* Mo(110), with half a layer of O in threefold hollows (2×1), band of the rock of NH2 bonded to two Mo (mixed with the twist of NH2 bonded to two Mo; the lower in wavenumber of 2 such; one mode per cell) at the reacting site after the step NH3 → NH2* + H* (NH3 dissociates at a bond to H), 1.1 nm² cell: DFT-PBEsol (remark: such values missed their lab check in r2SCAN+rVV10; the product may have lower forms) wave number (harmonic) 645 1/cm
* YAl3N4 (Cm), Ce substituting for Al, alloy with ordered site occupancy, 2a crystallographic site with 4 adjacent nitrogen atoms, 1.96 Å away on average: DFT-HSE06 (remark: not checked against measurements) FWHM at 300 K of the luminescence from electron capture by a centre of charge +1 0.58 eV
* AlN (aluminium nitride), Pt substituting for Al, charge -2, spin 1/2, about C1 symmetry, nucleus: Al with 4 N at 1.88 to 1.89 Å, 5.08 Å from the atom with the most spin: PBEsol on HSE06 geometries (remark: the isotropic part lacks core polarization) isotropic component of the aluminum-27 hyperfine interaction 9.37 MHz, ²⁷Al dipolar hyperfine coupling b (A∥ = a_iso + 2b) 0.89 MHz
* CdTe (F-43m) with As replacing 3.12% of the Te atoms (4.5×10²⁰ cm⁻³), neutral dopants in a periodic supercell, lattice constants fixed at the undoped r2SCAN+rVV10 values, without SOC: HSE06 on r2SCAN geometries (remark: not checked against measurements) ΔEV on doping (host-core aligned) 0.093 eV, valence-band-edge spectral weight after doping 95 %, As-projected weight of the valence-band edge 5.3 %, dopant-induced CB edge shift (host-core reference) 0.016 eV, fraction of spectral weight preserved at the conduction band edge 100 %, CBM weight on As 1.6 %